DFT results

O4SiTi [#65] (+0.5% biaxial strain in the (001) plane) was studied in LDA, where its hole effective mass mh* harmonically averaged over directions equals 1.738 m₀, its total energy per atom referenced to zero strain equals 0.677 meV atom⁻¹ and its mean in-plane stress (negative in compression) equals 2.397 GPa.
Al2GaInN4 [#6] was studied in PBEsol, where its hole effective mass mh* harmonically averaged over directions equals 0.542 m₀.
Within AM05, AlGa2N6Sc3 [#8] (-0.8% biaxial strain in the (100) plane) is found to have a hole effective mass mh* harmonically averaged over directions of 0.847 m₀.
Within revPBE+D3(BJ), AsLi2MgO8PPb [#143] (remark: doubtful) is found to have a hole effective mass mh* harmonically averaged over directions of 3.946 m₀.
Within PBE+D3(BJ), Ge3N8Si3 [#5] (remark: doubtful) is found to have a hole effective mass mh* harmonically averaged over directions of 1.495 m₀.
SSeW [#8] (+1.6% biaxial strain in the (100) plane, other dimensions held) was studied in GFN1-xTB (tight binding), where its hole effective mass mh* harmonically averaged over directions equals 0.700 m₀, its total energy per atom referenced to zero strain equals 6.214 meV atom⁻¹ and its mean in-plane stress (negative in compression) equals 3.361 GPa.
Within PBEsol, an ultrathin sheet of GeO3Ti is found to have a hole effective mass mh* harmonically averaged over directions of 1.179 m₀ and an in-plane ⟨Y2D⟩ of 116.4 N/m.
In experiments on unstrained CdTe (F-43m), the hole mass is 0.72 m_e. zinc-blende CdTe (+1.2% uniaxial strain along [110]) was studied in PBE, where its hole effective mass mh* harmonically averaged over directions equals 0.146 m₀, its total energy per atom referenced to zero strain equals 0.544 meV atom⁻¹ and its uniaxial stress (tension positive) equals 0.454 GPa.